Task: estimate the DFT (r2SCAN) result for Ni₂ZnGa (space group Fm3̄m).
Answer: rigidity modulus 42 GPa and Young's modulus 116 GPa